Compound	System	Functional	Result
Ir(111) with a single adatom	added Ir atom (originally bonded to 3 Ir), 1.59 nm² supercell	r2SCAN+rVV10	Bader charge of the Ir atom -0.07 e; length of the Ir atom's shortest bond to the surface 2.47 Å
α-germanium telluride	iridium dopant on a germanium site	r2SCAN+rVV10	Bader charge of the Ir atom (defect charge +1) -0.20 e; Bader charge of the Ir atom (defect charge -3) -0.73 e